DFT results

## HfZrS3Se (C2/m), sheet, 1 layer
r2SCAN+D3(BJ) results
mean electron mass: 0.41 electron masses

## hexagonal Cu2 In1 Mg1 (P63/mmc, no. 194)
optB88-vdW results
density of states within about 0.4 eV of the Fermi level: 0.285 states/eV per atom

## W2STe3 (P-3m1)
PBEsol results
calculated gap between filled and empty levels: 0.000 eV

## orthorhombic Ba1 Mg1 S2 (Pnma, no. 62)
HISS results
calculated band gap: 3.78 eV

## monoclinic ordered HfSSe0.5Te0.5 (Pm, no. 6), two-dimensional crystal, 1-layer slab
HSEsol results
calculated smallest direct gap: 0.611 eV

## monoclinic ordered Mg0.5Zn0.5Se (Cm, no. 8), neutral missing magnesium atom (site 2 of 4), 32-atom supercell
r²SCAN results
mean outward shift of the defect site's first shell of neighbours: 0.002 Å
largest shift of a host atom: 0.207 Å

## (100) orthorhombic ordered Cd0.4Hg0.6Te surface (Imm2, no. 44), film thickness 9.2 Å
HSE06 results
surface energy: 0.16 J/m²

## (100) tetragonal In1 K1 Te2 surface (I4/mcm, no. 140), film thickness 4.3 Å
HSE06 results
mean distance to the nearest neighbour: 3.022 Å
distance between the film's outermost nuclei: 2.815 Å
shortest distance between two atoms: 2.824 Å

## (001) monoclinic Al4 Cu2 Ti3 surface (C2/m, no. 12), film thickness 20.3 Å
HSE06 results
remark: doubtful: it includes the strain energy of another functional's geometry
surface energy: 1.79 J/m²

## BaAlP2O8 (P-3m1)
MACE-MPA-0 (machine-learned potential) results
elastic constant C11: 115.8 GPa
elastic constant C12: 113.4 GPa
elastic constant C13: 38.53 GPa
elastic constant C33: 72.61 GPa
elastic constant C44: -25.17 GPa

## (100) orthorhombic I1 Na1 O3 surface (Pnma, no. 62), film thickness 6.4 Å
PBEsol results
calculated band gap: 3.64 eV

## (100) tetragonal In1 Pt2 Y2 surface (P4/mbm, no. 127), film thickness 7.7 Å
HSE06 results
calculated band gap: 0.00 eV

## Ag8SbAs2 (C2/m)
PBEsol results
volume: 18.8 Å³ per atom

## tetragonal ordered Cd0.5Hg0.25Zn0.25S (I-42m, no. 121)
PBEsol results
energy of formation: -0.55 eV per atom

## (110) tetragonal Ge4 Ir1 Pt1 surface (I41/amd, no. 141), film thickness 6.3 Å
r2SCAN+rVV10+SOC results
work function: 4.80 eV

## orthorhombic ordered Cd0.75Hg0.25Se0.25S0.75 (Amm2, no. 38)
r²SCAN results
density: 5.592 g/cm³
mean distance to the nearest neighbour: 2.568 Å
lattice constant a: 4.217 Å
lattice constant b: 8.437 Å
lattice constant c: 11.90 Å
mean distance from S to its 4 nearest neighbours: 2.561 Å

## tetragonal Cu6 Ta1 Te8 V1 (P-4m2, no. 115)
rev-vdW-DF2 results
remark: doubtful: it includes the strain energy of another functional's geometry
energy of formation: -0.21 eV per atom

## CsKAgSb (Ama2), (110) surface, 7.7 Å film
PBEsol results
surface energy: 0.41 J/m²

## tetragonal Mo5 Nb1 Pt2 (P-4m2, no. 115), zinc on the platinum site, 1 of 8 replaced
r2SCAN+SOC results
substitution energy: 0.56 eV

## (100) orthorhombic ordered HgSe0.5Te0.5 surface (Pmn21, no. 31), film thickness 4.5 Å
HSE06 results
ionization potential: 5.65 eV

## (10-11) hexagonal MgB2 surface, film thickness 10.6 Å
LDA results
remark: doubtful: it includes the strain energy of another functional's geometry
surface energy: 2.26 J/m²

## (11-20) trigonal O6 Pb1 Ru2 surface (P-31m, no. 162), film thickness 10.5 Å
r²SCAN results
work function: 5.49 eV

## tetragonal Rh5 Ru4 (I4/mmm, no. 139), neutral oxygen in an interstitial position, 27-atom supercell
r²SCAN results
density of states within about 0.4 eV of the Fermi level: 0.896 states/eV per atom

## ScWO4 (Cmmm), (010) surface, 10.4 Å film
r²SCAN results
mean distance to the nearest neighbour: 1.965 Å
distance between the film's outermost nuclei: 9.548 Å
shortest distance between two atoms: 1.912 Å

## monoclinic ordered Sn0.375Ge0.375Si0.25 (Pm, no. 6), phosphorus on the tin site (next to 2 Ge, 1 Si and 1 Sn), 1 of 12 replaced
r²SCAN results
density of states within about 0.4 eV of the Fermi level: 0.159 states/eV per atom

## (11-20) hexagonal Ag1 C2 Ga1 V4 surface (P-6m2, no. 187), film thickness 7.2 Å
HSE06 results
work function: 3.66 eV

## monoclinic F6 Mg1 O2 V2 (C2, no. 5)
PBEsol+DMFT results
largest lasting moment of a d shell in the paramagnet: 1.009 μB
largest instantaneous moment of a d shell: 1.534 μB

## stannite-type Cu2ZnGeS4, iron on the copper site, 1 of 10 replaced
r²SCAN results
lattice constant a: 5.285 Å
lattice constant c: 10.65 Å
mean distance from the doped site to its 4 nearest neighbours: 2.283 Å
change in volume per atom: 0.393 %

## rhombohedral Ag3 S3 Se1 V1 (R3m, no. 160), lead on the silver site, 1 of 12 replaced
GAM results
net spin moment of the cell: 1.002 μB
largest spin moment on one atom: 0.865 μB

## (11-20) trigonal Co2 Ni7 surface (P-31m, no. 162), film thickness 6.4 Å
r²SCAN results
density of states within about 0.2 eV of the Fermi level: 0.953 states/eV per atom
spin polarisation near the Fermi level: -71.76 %
largest spin moment on one atom: 2.056 μB

## tetragonal Ca1 Ga1 Ge1 Rh2 (I4mm, no. 107), neutral missing rhodium atom, 25-atom supercell
PBEsol results
density of states within about 0.4 eV of the Fermi level: 0.474 states/eV per atom

## rhombohedral Ag1 Au2 Ga1 Sc4 (R-3m, no. 166), neutral missing silver atom, relative to the pure elements, supercell of 32 atoms
HSE06 results
remark: doubtful: it includes the strain energy of another functional's geometry
defect formation energy: 1.00 eV